PBEsol predicts that Si: silicon with 4 Si added, in charge state +2, structure 1587c9 has an energy from the start of 1.47 eV.